## short-circuited TiN(111)/Hf$_{0.5}$Zr$_{0.5}$O$_2$(001)/TiN(111) capacitor with a polar Pca2_1 film and Ti-terminated electrodes, 8 cation planes thick, ordered alloy, rock-salt TiN strained to fit the film, abrupt single-domain model, polarization counted from cubic fluorite, with Y in place of all the outermost cations and 1/2 O removed for each outermost cation at its top interface, polarized away from the top interface
HSE06 band edges on the r2SCAN+rVV10 line-up results
remark: this method missed its lab check; the film became distorted at an interface
electron barrier (interface that the polarization points away from): 2.26 eV
electron barrier (interface that the polarization points toward): 0.80 eV
hole barrier (interface that the polarization points away from): 3.47 eV
hole barrier (interface that the polarization points toward): 4.93 eV